When TiVRuC [P-3m1] is calculated with DFT-PBEsol, the density of states within about 0.2 eV of the Fermi level is 0.679 states/eV per atom, the shear modulus (Hill average) is 74.45 GPa, the Young's modulus (Hill average) is 202.9 GPa, the elastic constant C11 is 417.0 GPa, the elastic constant C12 is 166.4 GPa and the elastic constant C13 is 150.1 GPa. We ran BEEF-vdW on NbWS4 [P2/m] and found that its density of states within about 0.2 eV of the Fermi level is 0.538 states/eV per atom.